crystal; symmetry; system; lab value; method; remark; result
Ga5AlN6; Cm; +2.4% biaxial strain in the (001) plane; -; GFN1-xTB (tight binding); -; V/N 13.3 Å3/atom
intermetallic LaAg₂Al₃; #191; -; -; MACE-MPA-0 (machine-learned potential); -; ΔH_f -0.38 eV/atom
Al1 B1 P2; #156; -; -; DFT-LDA; -; calculated band gap E_g 0.00 eV
HgSnSe₃ (mercury tin selenide); #156; +1.2% strain applied along the [11-20] axis; -; r2SCAN+D3(BJ); -; calculated band gap E_g 0.00 eV
Li₂FeTe₂ (lithium iron telluride); #115; biaxially strained by -1% in the (001) plane; -; GGA-PBEsol; not the ground state; V/N 24.2 Å3/atom
Pb5 S5 Se1 Zn1; #3; -; -; GGA-PBEsol; doubtful; electron effective mass m* 0.20 m_0
AgLiCu2Te2; P-3m1; -; -; GGA-PBEsol; -; N(E) within ~0.2 eV of E_F 0.103 states/eV per atom
NaSmNi₄Si₂ (sodium samarium nickel silicide); #187; -; -; PET-OMat-S (machine-learned potential); -; V/N 16.9 Å3/atom
Mo2 Se5 Te3 W2; #156; shear strain of +3.6% between the [11-20] and [1-100] directions; -; PBE+D3(BJ); doubtful: the gap is so narrow that the bands may be inverted; electron effective mass m* 0.66 m_0
WMo3N4; P-3m1; -; -; GGA-PBEsol; -; N(E) within ~0.2 eV of E_F 0.432 states/eV per atom
CdZrTa₂O₈ (cadmium zirconium tantalum oxide); #8; -; -; GGA-PBE; -; V/N 13.5 Å3/atom
Br1 Cl2 Lu2 P1; #10; -; -; rev-vdW-DF2; -; electron effective mass m* 0.82 m_0
Pb₃ZrHf₂O₉ (lead zirconium hafnium oxide); #38; -; -; SevenNet-l3i5 (machine-learned potential); -; ΔH_f -2.52 eV/atom
PdRu3Si4; Amm2; on the lattice of PdNi3Si4; -; DFT-LDA; -; N(E) within ~0.2 eV of E_F 0.653 states/eV per atom
intermetallic Pt₃Ni₃Al₂; #47; biaxially strained by +0.8% in the (001) plane; -; EAM (force field); -; V/N 13.5 Å3/atom
Br1 O3 Rb1; #160; -; -; GGA-PBE; -; lowest Γ-point phonon frequency excluding acoustic modes (imaginary reported as negative) 64.86 cm^-1
ordered Al₀.₅In₀.₅; #123; -; -; GGA-PBE; -; lowest Γ-point phonon frequency excluding acoustic modes (imaginary reported as negative) 100.4 cm^-1
Cl1 Cs1 I1 Rb1; #160; -; -; GGA-PBE; -; "G_VRH 5.49 GPa; E_VRH 14.01 GPa; elastic modulus C11 16.83 GPa; elastic modulus C12 6.21 GPa; elastic modulus C13 7.98 GPa"
ordered Zr₀.₂₅Ti₀.₇₅O₂; #1; -; -; GFN1-xTB (tight binding); doubtful: it relaxed to a cell whose proportions differ from the given one's by over 8%; electron effective mass m* 1.94 m_0
Bi1 Lu1 O1 S2; #129; -; -; MACE-MPA-0+D3(BJ) (machine-learned potential); -; V/N 20.6 Å3/atom
ordered AlP₀.₅As₀.₅; #160; biaxially strained by -1.2% in the (0001) plane; -; GGA-PBEsol; -; static dielectric constant κ 10.9
rubidium chloride; #225; using the KCl cell parameters; unstrained RbCl (Fm-3m): band gap 8.3 eV; HSE06@PBE; -; calculated band gap E_g 6.82 eV
Al1 As3 Sb2; #156; -; -; DFT-LDA; without LO-TO splitting; top zone-centre optical mode 379 cm^-1
intermetallic CoFe; #65; -; CoFe (Pm-3m): saturation moment per atom 2.5 μB (0 K); GGA-PBEsol; -; net magnetization 2.13 μB per atom
ZrNbO₄ (zirconium niobium oxide); #115; -; -; GGA-PBE; -; "density 6.166 g cm⁻³; average distance from each atom to its closest neighbor 2.059 Å; length of lattice vector a 3.594 Å; length of lattice vector c 5.174 Å; Nb-site bond length averaged over the 4 nearest neighbours 2.044 Å"
TiCrC₂ (titanium chromium carbide); #123; -; -; GGA-PBEsol; doubtful; "elastic modulus C13 140.1 GPa; elastic modulus C33 632.4 GPa; elastic modulus C44 182.8 GPa; Poisson's ratio (Voigt–Reuss–Hill average) 0.235; longitudinal sound velocity v_l (polycrystalline) 9.900 km/s; polycrystalline transverse sound velocity 5.824 km/s"
Li₂BiNbO₆ (lithium bismuth niobium oxide); #146; -; -; PBEsol0; -; calculated min. direct gap 3.571 eV
HfGeN2; P4/mmm; -; -; PET-OMAD-S (machine-learned potential); -; "elastic modulus C44 57.38 GPa; Poisson's ratio (Voigt–Reuss–Hill average) 0.303; longitudinal sound velocity v_l (polycrystalline) 5.833 km/s; polycrystalline transverse sound velocity 3.103 km/s; θ_D from the mean sound velocity 457.9 K"
B1 In2 Sb3; #44; -; -; PET-OMat-S (machine-learned potential); -; "G_VRH 26.11 GPa; E_VRH 66.42 GPa; Poisson's ratio (Voigt–Reuss–Hill average) 0.272; Vickers hardness predicted by an empirical model 3.943 GPa; longitudinal sound velocity v_l (polycrystalline) 3.825 km/s; polycrystalline transverse sound velocity 2.141 km/s"
Ge4 Ni7 Pd1 Si4; #6; +0.8% strain applied along the [001] axis; -; GGA-PBEsol; -; calculated band gap E_g 0.00 eV
MnPtNi2; Pmm2; -; -; GGA-PBEsol; doubtful: it includes the strain energy of another functional's geometry; ΔH_f -0.17 eV/atom
molybdenum(IV) telluride; -; 2D sheet, isotropic in-plane strain of +0.5%; -; MS2; -; electron effective mass m* 0.54 m_0